The (10-10) surface of SrLa2Cu6 (P6/mmm) (19.1 Å film) was studied in BEEF-vdW, where its DOS within ~0.2 eV of EF equals 0.742 states/eV per atom.

Within PET-OMat-S (machine-learned potential), the point defect V_N (q = 0) in LaSc2NO2 (P-3m1) (24-site supercell, all Δμ = 0 relative to the elemental phases) is found to have an energy of formation of 4.3 eV.

the (11-20) Sc2SiS surface (R-3m) (slab thickness = 7.4 Å) was studied in r2SCAN meta-GGA, where its surface energy σ equals 1.4 J/m^2.

Cl substituting for S (site 5 of 5) in Mg2Cd2ZnS5 (Imm2) (1 in 15) was studied in MACE-MPA-0 (machine-learned potential), where its substitution energy E_sub equals 0.0 eV.

Ba2SrSi3O9 (R-3m) was studied in rigid-ion Morse (force field), where its Hill-averaged shear modulus GH equals 66.38 GPa, its Young's modulus (Voigt–Reuss–Hill average) equals 172.3 GPa, its C11 equals 231.8 GPa, its C12 equals 110.7 GPa, its C13 equals 50.97 GPa and its C33 equals 404.2 GPa.

Within r2SCAN meta-GGA, Lu substituting for Y (next to 3 S and 3 Se) in Y8CSe3S4 (R-3m) (1 in 16) is found to have a cell parameter a of 7.918 Å, a lattice parameter c of 19.14 Å, a mean dopant-site bond length (CN = 6) of 2.745 Å and a ΔV/V (per-atom volumes) of -0.557 %.

Zr2S3 (R-3) was studied in DFT (PBEsol), where its DOS within ~0.2 eV of EF equals 0.409 states/eV per atom.

Within HISS, CaY2As2 (P4/mbm) is found to have a calculated bandgap of 0.0 eV.